First-principles data

formula; space group; case; functional; result
Sb2Se; C2/m; -; DFT (PBEsol); mean distance from the Sb site to its first shell of neighbours 3.464 Å
HfZrVTe6; R3; -; rev-vdW-DF2; volume 28.3 Å³/atom
Ti3CrB4; R-3m; on the lattice of Ti3CrC4; DFT (PBEsol); "mean distance to the nearest neighbour 2.094 Å; mean distance from the B site to its 6 nearest neighbours 2.112 Å"
ScPd2Al3; P6/mmm; -; DFT (PBEsol); bulk modulus 127 GPa